{"formula": "rock-salt ScBi", "sg": "Fm-3m", "xc": "PBE", "elastic constant C44 [GPa]": 20.26, "Poisson's ratio (Hill average)": 0.278, "longitudinal speed of sound in a polycrystal [km/s]": 3.602, "transverse speed of sound in a polycrystal [km/s]": 1.998, "elastic Debye temperature [K]": 219.7}
{"formula": "ZnSiBi2", "sg": "P3m1", "xc": "PET-MAD-S 1.6 (machine-learned potential)", "shear modulus (Hill average) [GPa]": 18.81, "Young's modulus (Hill average) [GPa]": 49.11, "elastic constant C11 [GPa]": 72.38, "elastic constant C12 [GPa]": 38.12, "elastic constant C13 [GPa]": 20.75, "elastic constant C33 [GPa]": 75.44}